Calculated properties

compound	symmetry	functional	high-frequency relative permittivity
PdGeS	#198	r2SCAN	25.07